1. YbNi2SiGe in I4mm, #107: PET-OMat-S (machine-learned potential) volume 15 Å³ per atom